| crystal | symmetry | case | functional | defect formation energy at the valence band maximum (q = +1) [eV] | defect formation energy at the valence band maximum (q = -1) [eV] |
|---|---|---|---|---|---|
| HgCd2S3 | Cmc21 | F on S's site, site 4a at 0 0.17 0.62, in the growth that favours it most | r2SCAN+rVV10 with HSE06 band edges | -0.18 | 2.59 |